We ran hybrid DFT (HSE06) on Lu6Ni2Sn [#71] (r2SCAN-relaxed structure, a < b < c) and found that its G/A (ballistic) across (111) is 0.122 ×10¹⁵ S/m².
When the gas-phase reaction Nb((CH3)3CN)(N(CH3)2)3 → Nb((CH3)3CN)(CH3NCH2)(N(CH3)2) + HN(CH3)2 is calculated with r2SCAN-D4//PBE0-D3(BJ) (remark: not checked against measurements), the ΔHr(T = 298 K) is 229.9 kJ mol⁻¹.
We ran RPBE ΔSCF on r2SCAN+rVV10 geometries on a Cr atom (bonded to 6 C, and to 2 Al of the surface) of intact adsorbed Cr(CO)6 on clean (110)-oriented RuAl surface (at a coverage of 1.00/nm²) (remark: its lab check passed, but had no case like this; its calibration, in a metal, may not carry over; at best metastable, as a reacted form is lower; less sure for a transition metal in a compound) and found that its Cr 2p3/2 binding energy (referenced to the Fermi level, calibrated to one measured line) is 574.04 eV.
When a Zn atom (bonded to 4 O; 3.13 Å from the defect) at an O vacancy (charge +2; the missing O was bonded to 2 In and 1 Zn; nearest metals Zn at 2.0 Å, In at 2.1 Å, In at 2.3 Å, Zn at 2.7 Å and Zn at 3.1 Å) in am-InGaZnO4 is calculated with DFT (r2SCAN) (remark: such values missed their lab check; a learned potential made the glass), the ⁶⁷Zn quadrupolar coupling constant C_Q is -35.5 MHz and the electric field gradient asymmetry parameter is 0.29.
We ran r2SCAN+rVV10 on the band of the umbrella of CH3 bonded to Si (2 modes per cell) at the reacting site after the step N-H* + SiMe2(NMe2)2 → N-SiMe2(NMe2)* + HNMe2 on β-Si3N4(0001) (NH2: 6.0 nm⁻², NH: 6.0 nm⁻²) (1.5 nm² supercell) (remark: such values missed their lab check in r2SCAN+rVV10; the product may have lower forms) and found that its position of the band's lowest-lying mode in the harmonic approximation is 1258 cm^-1 and its harmonic wave number of the uppermost mode in the band is 1267 cm^-1.
When SnO2:Bi (P42/mnm, 6.25% of the Sn sublattice, [Bi] = 1.7×10²¹ cm⁻³) (neutral dopants in a periodic supercell, undoped r2SCAN lattice parameters, without SOC) is calculated with DFT (r2SCAN) (remark: not checked against measurements; its carriers are neither clearly free nor bound), the computed mean energy of the majority-spin Bi s level in the gap (above the valence band edge) is 1.47 eV, the computed bottom of the majority-spin Bi s level in the gap (above the valence band edge) is 1.13 eV, the computed top of the majority-spin Bi s level in the gap (above the valence band edge) is 1.61 eV, the filling of the majority-spin Bi s level in the gap is 88 % and the share on Bi of the majority-spin Bi s level in the gap is 31 %.
When the process e⁻ + CH2FCF2 → CF2 + CH2F⁻ (dissociative attachment, gas phase) (parent molecule: 1,1,2-trifluoroethyl radical) is calculated with r2SCAN-D4//ωB97X-D3(BJ) (remark: not checked against measurements), the thermodynamic threshold energy at 0 K is 2.57 eV.
We ran r2SCAN+rVV10 on the nonpolar orthorhombic Pbcn polymorph of HfO2 in which Gd occupies 6.25% and Ti occupies 3.12% of the metal sites while vacancies on 1.56% of the O sites maintain electroneutrality (zero external stress, random alloy modelled by one Hf29Gd2TiO63 SQS) and found that its cell volume per cation is 36.39 Å^3.
We ran hybrid DFT (HSE06) on monoclinic (P21/c) HfO2 with In on 3.12% of the cation sites and Nb on 3.12% of the cation sites (stress-free, one quasi-random Hf30InNbO64 cell) (remark: not checked against measurements) and found that its shortest lattice parameter of the pseudocubic cell is 5.125 angstrom, its intermediate pseudocubic lattice constant is 5.170 angstrom and its long-axis lattice parameter of the pseudocubic cell is 5.303 angstrom.
We ran RPBE + defect scattering theory on off-center C on Al's site in ZrAl [Cmcm] (remark: not checked against measurements) and found that its isotropic average of the dilute-limit defect resistivity per at.% is 47.1 μΩ cm per at.%.
When the reaction O-H* + AlMe3 → O-AlMe2* + CH4 (AlMe3 = trimethylaluminium) at a full inhibitor layer of aniline (bound by aniline + OH* → C6H6N* + H2O; 4.5 per nm²), less one molecule per cell, on amorphous Al2O3 with 7.2 OH per nm² (1.11 nm² cell, gas at 10 Pa) is calculated with transition-state theory on rev-vdW-DF2//r2SCAN+rVV10 (remark: not checked against measurements; one patch of a glass that a learned potential made; the slab has a lower form; with estimated vibrations), the log10(r_net / s⁻¹) per site at 150 °C, competing reactions neglected is -3.9, the log10(r_net / s⁻¹) per site at 250 °C, competing reactions neglected is -3.7 and the log10(r_net / s⁻¹) per site at 350 °C, competing reactions neglected is -3.5.
We ran r2SCAN ΔSCF on r2SCAN+rVV10 geometries on a C atom (in C4H10Ga; bonded to 2 H, C and Ga; one of 2 alike) of the adsorbed product of the step O-H* + GaEt3 → O-GaEt2* + C2H6 on α-cristobalite SiO2(101) slab with single (Q3) silanols at a coverage of 4.9 nm⁻² (at a coverage of 0.61/nm²) (remark: not checked against measurements; the product may have lower forms) and found that its core-level C 1s binding-energy shift (relative to C bonded to 2 H, C and Ga in gaseous GaEt3) is -0.36 eV, its initial-state part of the C 1s shift (relative to C bonded to 2 H, C and Ga in gaseous GaEt3) is 0.25 eV and its final-state (screening) part of the C 1s shift (relative to C bonded to 2 H, C and Ga in gaseous GaEt3) is -0.61 eV.
When an O atom (bonded to 4 In; 3.72 Å from the defect) at an O vacancy holding one H (charge -1; as H on metal; the missing O was bonded to 2 In and 2 Zn; nearest metals Zn at 1.8 Å, Zn at 1.9 Å, In at 2.1 Å, In at 2.5 Å and Zn at 3.6 Å) in a-InGaZnO (In:Ga:Zn = 4:2:3) is calculated with LAK on r2SCAN geometries (remark: such values missed their lab check; a learned potential made the glass; it may ionize in a larger cell; metals trap two of the electrons, and in HSE06 such forms are almost never as stable as charge +1), the C_Q(¹⁷O) is -1.44 MHz.
We ran r2SCAN+rVV10//rev-vdW-DF2 on WF3 adsorbed on the Si-terminated (112) surface of tetragonal WSi2 (remark: the same calculation in rev-vdW-DF2 missed its lab check; some starts fell apart, so it may be short-lived) and found that its E_ads (negative if bound) is -4.08 eV and its formation energy w.r.t. W(s) + HF(g) + H2(g) is -1.97 eV.
When gaseous BMe2(NHMe) (name: dimethyl(methylamino)borane) is calculated with ωB97M-V//ωB97X-D3(BJ), the N 2p character of the vertically ionized orbital is 68 %, the H 1s character of the vertically ionized orbital is 14 %, the B 2p character of the vertically ionized orbital is 9 %, the C 2p character of the vertically ionized orbital is 7 % and the r_rms of the orbital vacated on vertical ionisation is 1.5 angstrom.
When one Kr atom in p-OSG (SiCOH) with 2 CH3 per 3 Si (cell composition Si27C18O45H54) (at rest in the lowest-energy site of one cell, centered 3.05 Å from the nearest atom of the pristine glass, shortest contact Kr–H 3.11 Å) is calculated with r2SCAN+rVV10 (remark: the glass is a bond-switching model), the highest harmonic frequency from the guest-only partial Hessian is 40 cm^-1, the 2nd highest harmonic normal-mode frequency of the gas species with the glass network fixed is 30 cm^-1 and the 3rd highest guest harmonic frequency in the frozen-host approximation is 20 cm^-1.